Simulation summary

Crystal & Case & Theory & Remark & Result \\
\hline
bare TiN(100) slab & Mo(CO)6 adsorbed on a full inhibitor layer of isopropanol (bound by iPrOH → C3H7O* + ½ H2; 5.0 per nm²), 1.78 nm² cell, gas at 10 Pa & transition-state theory on rev-vdW-DF2//r2SCAN+rVV10 & not checked against measurements; its electronic state is in doubt; with estimated vibrations & log10(equilibrium coverage) of the molecularly adsorbed species at 250 °C, as a fraction of sites and with reactions neglected -10.2 \\
a-HfO$_{2}$ with an OH site density of 6.7 sites/nm² & reaction [C4H9S]* + ZrCp(NMe2)3 → NMe2* + [C4H9S]Zr(C5H5)(NMe2)2 (ZrCp(NMe2)3 = (cyclopentadienyl)tris(dimethylamido)zirconium) at a full inhibitor layer of butanethiol (bound by BuSH + OH* → C4H9S* + H2O; 3.3 per nm²), less one molecule per cell,, 1.19 nm² cell & ωB97M-V//r2SCAN+rVV10 & not checked against measurements; one patch of a glass that a learned potential made & ΔE$_{r}$ for non-interacting reactants going to non-interacting products 1.31 eV \\
clean W(110) & reaction Si2Cl6 → Si(SiCl3)Cl2* + Cl* at a full inhibitor layer of (dimethylamino)trimethylsilane (bound by SiMe3(NMe2) → SiC5H14N* + ½ H2; 2.0 per nm²), 1.48 nm² cell, gas at 10 Pa & transition-state theory on rev-vdW-DF2//r2SCAN+rVV10 & not checked against measurements; from a constrained structure, not a true saddle; other bonds change too; the inhibitors move aside, over an unknown barrier; the top may be a constrained point on the way into the layer; with estimated vibrations & log10 of the net rate per site in s⁻¹ at 250 °C, for this reaction in the absence of competing ones -6.7; log10 of the net rate per site in s⁻¹ at 400 °C, for this reaction in the absence of competing ones -5.2; log10 of the net rate per site in s⁻¹ at 550 °C, for this reaction in the absence of competing ones -4.3 \\
clean Ru(0001) & reaction Ru(tmm)(CO)3 → C7H5O3Ru* + H* (by C-H scission; Ru(tmm)(CO)3 = tricarbonyl(trimethylenemethane)ruthenium) at a full inhibitor layer of diethyl disulfide (bound by Et2S2 → 2 C2H5S*; 2.5 per nm²), 1.57 nm² cell, gas at 10 Pa & transition-state theory on rev-vdW-DF2//r2SCAN+rVV10 & not checked against measurements; an unconfirmed saddle; the inhibitors move aside, over an unknown barrier; with estimated vibrations & log10 k$_{fwd}$ (k$_{fwd}$ in s⁻¹, adsorbed reactant) at 250 °C 2.9 \\
amorphous SiO2 with 4.1 OH per nm² & reaction [C6H5O]* + HfCl4 → Cl* + [C6H5O]HfCl3 at a full inhibitor layer of phenol (bound by phenol + OH* → C6H5O* + H2O; 4.1 per nm²), 1.45 nm² cell & r2SCAN+rVV10 & not checked against measurements; one patch of a glass that a learned potential made; the slab has a lower form & E$_{TS}$ relative to the separated reactants 1.78 eV; barrier height measured from the adsorbed state 2.33 eV; reaction energy from the separated reactants to the adsorbed products 0.15 eV; ΔE$_{r}$ for non-interacting reactants going to non-interacting products 0.73 eV \\